DFT results

DFT-r2SCAN gives Ge₃ZrTi₂O₉ in P4/mmm a V/N of 12.4 Å³ per atom.
HSE06@PBE predicts that Sn₃Ge₃Si₆N₁₆ in P1 (-0.75% equibiaxial strain in (010)) has a computed E_g^dir of 4.147 eV.
PET-OMat-S (machine-learned potential) predicts that wurtzite beryllium telluride (under uniaxial strain of +0.75% in the [112̄0] direction) has a V/N of 22.8 Å³ per atom.
DFT-PBE gives wurtzite magnesium oxide an a of 3.312 Å, a unit-cell edge length c of 5.112 Å, a crystal density of 2.756 g cm⁻³, an average nearest-neighbor distance of 1.990 Å, a d_min(O–first shell) of 1.990 Å and a maximum first-shell O–neighbour separation r_max of 2.005 Å. In experiments on MgO (magnesia, Fm-3m), the density is 3.58 g/cm³.
PET-OMat-S (machine-learned potential) predicts that Co₂Cu in I4/mcm (under 3 GPa pressure) has a V/N of 11.6 Å³ per atom.
DFT-PBE predicts that Sr2TiPbO6 in Amm2 (remark: doubtful) has a hole conductivity effective mass (directional harmonic mean) of 1.462 mₑ.
DFT (LDA) gives CoPt3Al6 in P3m1 (+2.4% biaxial strain in the (0001) plane) a density of states within about 0.2 eV of the Fermi energy of 0.342 states/eV per atom.
DFT-HSE06 gives BaCaFeNbO₆ in F4̄3m (with the lattice vectors of SrCaFeNbO₆) a max. atomic spin moment m_s of 4.054 Bohr magnetons.
DFT-PBE gives B2 cobalt aluminide in Pm3̄m a crystal density of 6.117 g cm⁻³, an average nearest-neighbor distance of 2.474 Å, an a of 2.857 Å and a mean Al-site bond distance (CN = 8) of 2.474 Å. In the lab, it shows a density of 6.14 g/cm³ (B2, from lattice parameters) and a = 2.857 Å (CsCl type).
DFT-PBE gives SnGe₂Te₃ in P1 (ordered P1 structure with 50% unlike-atom pairs) a V/N of 29.9 Å³ per atom.
SevenNet-0 (machine-learned potential) gives AlB3N2P2 in P3m1 a V/N of 9.9 Å³ per atom.
WC predicts that SrHfO₃ (strontium hafnate) in Imma (+1.5% equibiaxial strain in (001)) (remark: doubtful) has a hole conductivity effective mass (directional harmonic mean) of 2.117 mₑ.
EAM (force field) gives Ti₂PdPt in Pmm2 (remark: without LO-TO splitting) a highest Γ-point phonon frequency of 260 cm^-1.
DFT-PBE predicts that TaNbN₂ in Cm has an a of 7.723 Å, a b-axis length of 2.956 Å, a unit-cell edge length c of 7.724 Å, a crystal density of 11.46 g cm⁻³, an average nearest-neighbor distance of 2.228 Å and an angle β between the conventional lattice vectors a and c of 96.96 deg.
DFT-PBEsol gives Sr2RuNbO6 in P4/mmm a net spin moment of 0.07 μB/atom.
DFT-PBEsol gives Ga3AsP2O12 in C2 (+0.8% biaxial strain in the (001) plane) (remark: doubtful) a hole conductivity effective mass (directional harmonic mean) of 3.704 mₑ.